Calculated properties

According to revTPSS, NbV₂Ge₆ in #21 has a density of states within about 0.2 eV of the Fermi energy of 0.551 states/eV per atom.
According to r2SCAN, Nb₄Au in #69 ([001] axis strained uniaxially by +1.2%) has a density of states within about 0.2 eV of the Fermi energy of 0.857 states/eV per atom, a strain energy Es of 0.814 meV per atom and a uniaxial stress (tension positive) of 1.728 GPa.
At the MS0 level, Cd₂Fe₃Ge in #166 shows a density of states within about 0.2 eV of the Fermi energy of 0.585 states/eV per atom, a spin polarisation near the Fermi level of -33.60 % and a largest on-site spin moment of 2.304 Bohr magnetons.
According to HSE06, SnZrMoSe6 in P3m1 has a density of states within about 0.2 eV of the Fermi energy of 0.149 states/eV per atom.